crystal  space group  system  experimental value  functional  remark  result
V₆O₁₃ (hexavanadium tridecaoxide)  C2/m, monoclinic  -  -  HSE06  the magnetic order is undecided  net moment 0.21 μB per atom
La₃FeO₆  Cmc2₁, orthorhombic  -  -  r2SCAN  -  density 5.96 g/cm³; energy above competing phases 1 meV/atom; cohesive energy 6.59 eV/atom
Rb₄Au₆Se₃S₂  P31m, trigonal  -  -  G0W0 with spin-orbit coupling  -  calculated band gap 3.31 eV
Zr₂SiAs₃  Pmn2₁, orthorhombic  -  -  r2SCAN  -  density 6.48 g/cm³; energy above competing phases 22 meV/atom; cohesive energy 5.01 eV/atom; states at Fermi level 0.19 per eV per atom
TiCoSi  P6̄2m, hexagonal  -  -  r2SCAN  -  shear modulus 100 GPa; Young's modulus 253 GPa
SrNbO4  P-1  (110) surface  -  band alignment in G0W0 (on r2SCAN's bands)  -  ionisation energy by G0W0 at the most stable face 7.23 eV; electron affinity by G0W0 at the most stable face 1.93 eV
NaPd₂Te₃  P3̄m1, trigonal  -  -  r2SCAN+rVV10  -  bulk modulus 33 GPa
CsAg2In  Pmmn  -  -  r2SCAN  -  energy of formation -0.08 eV per atom
Li2InBi  Fm-3m  (110) surface  -  r2SCAN+rVV10  -  surface energy 0.52 J/m²
cubic antiperovskite Ca₃GeO  Pm3̄m, cubic  -  -  HSE06 with spin-orbit coupling  -  excess of the least direct gap over the band gap by HSE06 with spin-orbit coupling 0.00 eV; narrowing of HSE06's band gap by spin-orbit coupling 0.06 eV
Cd₄Te₃Se  I4̄2m, tetragonal  -  -  HSE06  -  calculated least direct gap 1.49 eV; calculated band gap with spin-orbit coupling 1.24 eV
Rb2Te3O7  P-1  -  -  HSE06  -  calculated band gap 4.42 eV
WC-type niobium nitride  -  -  NbN (phase not stated): formation enthalpy = -59 kcal/mol (298 K)  r2SCAN+rVV10  -  energy of formation -1.41 eV per atom
Ta₅C₄  C2/m, monoclinic  -  -  r2SCAN  -  energy of formation -0.69 eV per atom
Y₃AlO₆  Cmc2₁, orthorhombic  -  -  r2SCAN+rVV10  -  shear modulus 72 GPa; Young's modulus 188 GPa
La₅PtSe₄  I4/mmm, tetragonal  -  -  HSE06  -  density 7.12 g/cm³; energy above competing phases 29 meV/atom
double perovskite calcium orthotellurate  -  -  -  the study of doping limits (r2SCAN+rVV10, against HSE06's band edges)  -  p-type doping limit above the valence-band top 0.84 eV
Ca2RuSi2  Immm  -  -  r2SCAN  -  volume 20.1 Å³ per atom
Hf₅N₂  C2/c, monoclinic  interstitial Co atom  -  PBEsol  -  binding energy of one added Co atom -1.18 eV; volume that one added Co atom takes up 12.4 Å³; change of the cell's net moment with one Co atom added 0.00 μB
Hf4N5  I4/m  neutral N vacancy  -  r2SCAN with the RPA's correction  -  energy of a vacancy of the most electronegative element with the RPA's correction 3.63 eV
chalcopyrite cadmium germanium arsenide  I4̄2d, tetragonal  interstitial Ag atom  -  a hydrogen-like model (on r2SCAN's band mass)  a hydrogen-like estimate  defect's donor level, below the conduction-band bottom 0.00 eV; defect's deepest level, from the nearer band edge 0.00 eV
InSn2Bi  I-42d  -  -  r2SCAN+rVV10  -  energy of formation 0.08 eV per atom
Mo₂MnB₂(111)  P4/mbm, tetragonal  -  -  r2SCAN  -  surface energy 3.38 J/m²
Ca₆Bi₃O₂  I4/mmm, tetragonal  -  -  r2SCAN+rVV10  -  elongation of the equilibrium shape 1; flatness of the equilibrium shape 1.409; share of the equilibrium shape on its main form of face 39 %; mean surface energy of the equilibrium shape 0.66 J/m²; formation energy of a 5 nm particle -1.663 eV per atom; sphericity of the equilibrium shape 0.89